crystal, symmetry, system, theory, remark, largest single-site spin moment (m_max) [μ_B]
cubic potassium bismuthide, -, "Si_Bi, 1 in 8", r2SCAN, doubtful, 0.604
cubic CrRb3H6(110), #225, 9.3 Å film, PBEsol, -, 2.251
rhombohedral OsBaF6, #166, -, r2SCAN+D3(BJ)-ATM, -, 1.209
orthorhombic FeTl3Cl5, #69, -, r2SCAN, -, 3.469